Computed values

## Si3 Sn1 (R3m), +1.6% biaxial (0001) strain at constant perpendicular cell length
B1WC results
computed band gap: 0.94 eV